Computed values

Q: What does HSE06 give for a sheet of Bi5SbTe8Se (remark: doubtful: it includes the strain energy of another functional's geometry)?
A: The energy of mixing from Bi5SbTe9 and Bi5SbSe9 as such sheets is 5.577 meV/atom.

Q: What does r2SCAN give for a freestanding sheet of Bi5SbTe2Se7?
A: The energy of mixing from Bi5SbTe9 and Bi5SbSe9 as such sheets is 27.38 meV/atom.